Simulation summary

| Crystal | System | Functional | Remark | Electronic energy of the triplet relative to the singlet [eV] |
|---|---|---|---|---|
| gaseous VCl3(NEt2)⁺ | singlet, cation of: trichloro(diethylamido)vanadium | r²SCAN-D4//ωB97X-D3(BJ) | the ion is at best metastable | 0.80 |